Calculated properties

1. hexagonal SrNiH$_3$ [P6$_3$/mmc, No. 194]: DFT-r2SCAN formation energy from the elements -0.45 eV/atom
2. orthorhombic Ac$_2$CuSbTe$_2$Se$_3$ [Pnma, No. 62]: DFT-r2SCAN calculated E$_g$^dir 0.83 eV
3. tetragonal CsSr$_2$LaNi$_8$P$_8$ [P4mm, No. 99], (001) surface, ISPIN = 1: DFT-r2SCAN surface energy 0.36 J/m2
4. rhombohedral Na$_2$YScSe$_4$ [R$\bar{3}$m, No. 166]: DFT-r2SCAN formation energy from the elements -1.91 eV/atom
5. tetragonal Tl$_4$CaTe$_3$ [I4/mcm, No. 140], (103) surface: r²SCAN+rVV10 surface energy 0.45 J/m2
6. β-GaN: DFT-r2SCAN mass density 6.09 g/cc, E$_{hull}$ (compound itself excluded from the hull) 7 meV/atom, cohesive energy E$_c$ 4.43 eV/atom [experiment: density = 6.095 g/cm³ (zincblende); GaN (wurtzite, P63mc): cohesive energy = 4.64 eV per atom]
7. hexagonal LiBeSi [P6$_3$/mmc, No. 194]: DFT-PBEsol calculated band-gap energy 0.00 eV
8. cubic Zn$_3$CoS$_4$ [P$\bar{4}$3m, No. 215]: r²SCAN+rVV10 cell volume per atom 19.1 A^3/atom
9. orthorhombic HgAs$_2$ [Pna2$_1$, No. 33]: DFT-r2SCAN net magnetization 0.00 μ_B/atom
10. PbBi2Se4 [R-3m]: HSE06+D3 calculated E$_g$^dir 0.70 eV, mass density 8.12 g/cc, E$_{hull}$ (compound itself excluded from the hull) 1 meV/atom [experiment: band gap = 0.32 eV]
11. hexagonal La$_3$MoC$_3$ [P6$_3$/m, No. 176]: Meep, on r²SCAN extinction ratio of the wire-grid polariser at a wavelength of 193 nm 22.5 dB, WGP transmittance at 193 nm 27 %
12. orthorhombic Li$_2$Ni$_2$H$_3$ [Cmmm, No. 65]: DFT-r2SCAN cell volume per atom 7.2 A^3/atom
13. monoclinic CdZn$_3$Ni$_4$Pd$_2$Pt$_2$O$_{16}$ [C2, No. 5], temperature: 300, grain: 50: Boltzmann equation in r²SCAN+U average frequency-normalised phonon broadening at room temperature from r2SCAN+U Boltzmann transport calculations 0.89 %, proportion of κ$_{lat}$ due to intermode phonon tunnelling at room temperature (Boltzmann transport, r²SCAN+U) 1.81 %
14. tetragonal HfPN [P4/nmm, No. 129]: DFT-PBEsol mass density 9.94 g/cc, E$_{hull}$ (compound itself excluded from the hull) 64 meV/atom, DOS at the Fermi level 0.14 per eV per atom
15. trigonal Nb$_8$MoC$_9$ [P$\bar{3}$1m, No. 162]: DFT-r2SCAN compression modulus 315 GPa
16. orthorhombic KSnF$_3$ [Pnma, No. 62]: DFT-HSE06 Raman scattering efficiency of the strongest peak above 50 cm⁻¹ (HSE06) 17.4 10⁻⁹ per cm and steradian, sum of HSE06 scattering efficiencies of all Raman peaks above 50 cm⁻¹ excluding longitudinal optical phonons 116.5 10⁻⁹ per cm and steradian, HSE06 area fraction of the strongest peak in the Raman spectrum 15 %, highest zone-centre vibrational wavenumber from HSE06, excluding the LO shift 486 cm⁻¹